Simulation summary

crystal; space group; theory; magnetic moment per atom [μ_B/atom]
Au1 Fe5 Pd6; Immm; r2SCAN meta-GGA; 1.51
Co19 La5; R-3m; r2SCAN meta-GGA; 1.12
Cr1 Na3 S6 Ti2; C2/m; r2SCAN meta-GGA; 0.08
La1 Mo1 O6 U1; P-31c; r²SCAN+U; 0.00
Ba5 Gd8 O21 Zn4; I4/m; r2SCAN meta-GGA; 0.00
Ge1 Ni6 Zn1; P-6m2; r2SCAN meta-GGA; 0.00
Fr3NpF6; C2/m; r2SCAN meta-GGA; 0.40
Cr1 O4 Pt1; I41md; r2SCAN meta-GGA; 0.33
PdVF6; P-1; r²SCAN+U; 0.00
F6 Ni1 Rh1; R-3; r²SCAN+U; 0.38
MnSeS; R3m; r²SCAN+rVV10; 0.00
Sr2AgRuO6; R3; r2SCAN meta-GGA; 0.10